Simulation summary

[MACE-MPA-0+D3(BJ) (machine-learned potential)] ZnIn₂SnN₄ (I4̄, tetragonal) (remark: without LO-TO splitting): ω_max(Γ) = 600 cm^-1
[DFT (r2SCAN)] Al₃BN₂P₂ (P4̄m2, tetragonal) (remark: without LO-TO splitting): ω_max(Γ) = 731 cm^-1
[vdW-DF-C09] In₇Pb₂ (P3̄1m, trigonal) (remark: without LO-TO splitting): ω_max(Γ) = 107 cm^-1
[DFT (PBEsol)] Mg4P6As12S (I-43m) (remark: without LO-TO splitting): ω_max(Γ) = 413 cm^-1
[optB88-vdW] TiCoCuSn (F-43m) (remark: without LO-TO splitting): ω_max(Γ) = 214 cm^-1
[MACE-MPA-0 (machine-learned potential)] YCuMnGe₂ (I4̄m2, tetragonal), -0.75% [110] uniaxial strain (remark: without LO-TO splitting): ω_max(Γ) = 224 cm^-1
[rVV10] SnPtS₃Se (Cm, monoclinic) (remark: without LO-TO splitting): ω_max(Γ) = 305 cm^-1
[PBEsol0+SOC] MgCd4O5 (I-4), -2.25% uniaxial strain along [001], other dimensions held (remark: without LO-TO splitting): ω_max(Γ) = 549 cm^-1
[DFT (r2SCAN)] SrCuSeF (P4/nmm, tetragonal), +1% [110] uniaxial strain (remark: without LO-TO splitting): ω_max(Γ) = 307 cm^-1
[PET-OMat-S (machine-learned potential)] Nb₅Pd (Cmmm, orthorhombic), +2% equibiaxial strain in (010), other strain components zero (remark: without LO-TO splitting): ω_max(Γ) = 207 cm^-1
[DFT (r2SCAN)] CsAgSnCl₆ (P312, trigonal), applied [112̄0]–[11̄00] shear of +6.75% (remark: without LO-TO splitting): ω_max(Γ) = 298 cm^-1
[PET-OMat-S (machine-learned potential)] LaZn₂P₂ (I4/mmm, tetragonal), at the lattice parameters of LaCu₂P₂ (remark: without LO-TO splitting): ω_max(Γ) = 303 cm^-1